DFT-r2SCAN gives ThPtAl3 (I4mm) a volume of 20 Å³/atom.
r2SCAN+rVV10 predicts that CaZn2Al2 (I4/mmm) has a volume of 19 Å³/atom.
DFT-PBEsol predicts that CeIr2 (Fd-3m) has a volume of 18 Å³/atom.
DFT-r2SCAN gives Hf3Zr2Ge3 (P63/mcm) a volume of 19 Å³/atom.